First-principles data

ordered In₀.₁₂₅Al₀.₈₇₅N (Cm), B dopant on an Al site, an ordered alloy, on the 4b site with 4 N neighbours at a mean 1.89 Å
functional: DD-RSH-CAM
lowest stable defect charge state: 0.00 e

Mg(SH)⁺ + SH⁻ channel in the electron-impact ion-pair dissociation of gas-phase Mg(SH)₂
functional: ωB97M-V//ωB97X-D3(BJ)
remark: not checked against measurements
thermodynamic threshold energy at 0 K: 8.54 eV

a-InGaZnO₄ obtained at a quenching rate of 270 K ps⁻¹, 11 O atoms (those within 4 Å of the defect) at interstitial H (charge -1; as H on metal; nearest metals Ga at 1.5 Å, Zn at 2.5 Å, In at 2.6 Å, Zn at 2.9 Å and In at 3.3 Å)
functional: r2SCAN meta-GGA
remark: not checked against measurements; a learned potential made the glass; usually not the lowest form at this charge; without the cell's charged background, about 0.2 eV higher per unit of positive charge
mean initial-state ΔEB(O 1s) relative to the same atoms with no defect: -0.01 eV

bare molybdenum (110) substrate, band of the twist of CH2 bonded to C and S (mixed with the rock of CH3 bonded to C; one mode per cell) at the reacting site after the step EtSH → SEt* + H* (EtSH dissociates at a bond to H), 1.1 nm² cell
functional: DFT (PBEsol)
remark: such values missed their lab check in r2SCAN+rVV10; the product may have lower forms
ω_harm: 958 cm-1

aqueous cleavage of the Si-O bond of Si(OH)F2-OSiH3 (a cluster model of SiO2) by water (helped by NH4⁺), 3 further explicit waters, etchant at 1 mol/L, associative path
functional: LC-ωPBE-D3(BJ)/SMD//B3LYP-D4
remark: this method missed its lab check; the change with temperature is unreliable
base-10 logarithm of the per-bond Eyring rate in s⁻¹ at 80 °C and an etchant concentration of 1 mol L⁻¹: 3.7

HfO₂(1̄11) (monoclinic, hydroxylated, 2.3 terminal OH nm⁻² + 2.3 bridging OH nm⁻²), C atom (in C7H9Ru; bonded to H, 2 C and Ru; one of 4 alike) of the adsorbed product of the step O-H* + Ru(EtCp)2 → O-Ru(EtCp)* + EtCpH, coverage 0.76 per nm²
functional: PBEsol ΔSCF on r²SCAN+rVV10 geometries
remark: not checked against measurements; the product may have lower forms
core-level C 1s binding-energy shift (relative to C bonded to H, 2 C and Ru in gaseous Ru(EtCp)2, 1.43, 1.43 and 2.18 Å from its heavy neighbours): -0.07 eV

LuOs2 (P63/mmc)
functional: HSE06 hybrid DFT
remark: not checked against measurements
a-axis ρ₀λ figure of merit in the constant-mean-free-path approximation: 16.8 ×10⁻¹⁶ Ω m²
resistivity–mean free path product for transport along c, constant-λ approximation: 6.89 ×10⁻¹⁶ Ω m²
orientation-averaged ρ₀λ figure of merit in the constant-mean-free-path approximation: 11.4 ×10⁻¹⁶ Ω m²

cubic BAs (F-43m), vacancy of B next to interstitial H, in its lowest form at each charge
functional: HSE06 hybrid DFT
remark: not checked against measurements
relaxation volume in charge state 0: 3.4 Å^3
strain derivative of the formation energy in charge state 0 under tensile biaxial strain in the (001) plane: -47 meV/%
minimum ∂E_form/∂ε over orientations, uniaxial tension along [110] with lateral relaxation, charge state 0: -51 meV/%
highest slope of formation energy vs. tensile strain among defect orientations, uniaxial stress along [110], charge 0: 5 meV/%

magnesium oxide (Fm3̄m), Cu dopant on a Mg site
functional: HSE06 hybrid DFT
remark: this method missed its lab check on levels
zero-phonon energy for hole capture at a centre of charge -1: 3.83 eV
dFC (hole capture, initial charge state -1): 1.37 eV
average vibrational quantum for hole capture by a center of charge -1: 69 meV
lower bound on the HR factor for hole capture at charge -1: 19.9
classical hole capture barrier (q = -1): 1.10 eV
PL peak position for radiative hole capture by the -1 charge state: 2.46 eV

zinc-blende cadmium sulfide, Er dopant on a Cd site
functional: DD-RSH-CAM
remark: a further charge may be stable; this method missed its lab check
max. stable charge state q: 1 e
lowest stable defect charge state: 0.00 e

epsilon1-copper germanide, with the a axis shorter than b
functional: RPBE
remark: not checked against measurements
a-axis ρ₀λ figure of merit in the constant-mean-free-path approximation: 9.06 ×10⁻¹⁶ Ω m²
ρ₀λ product along b (constant mean free path approximation): 9.72 ×10⁻¹⁶ Ω m²
resistivity–mean free path product for transport along c, constant-λ approximation: 12.1 ×10⁻¹⁶ Ω m²
orientation-averaged ρ₀λ figure of merit in the constant-mean-free-path approximation: 10.1 ×10⁻¹⁶ Ω m²

single W adatom on Ag(1 ML, pseudomorphic)/Ru(0001)
functional: r²SCAN+rVV10
remark: the adatom is metastable, as it's lower once it enters or rearranges the surface; the added element's arrangement is assumed
shortest distance to an Ag atom at the most stable adsorption site: 2.75 angstrom
height above the topmost atom of the clean surface at the most stable adsorption site: 2.21 angstrom
Bader charge at the most stable site: 0.29 e
adatom local spin magnetic moment, magnitude, by Hirshfeld analysis at the energetically most favourable site: 4.26 Bohr magnetons